{"compound": "Nb2SbV", "space_group": "Ama2, No. 40", "method": "r2SCAN meta-GGA", "Bader partial charge averaged over Nb sites [e]": 0.33, "Bader partial charge averaged over V sites [e]": 0.52, "Bader partial charge averaged over Sb sites [e]": -1.19}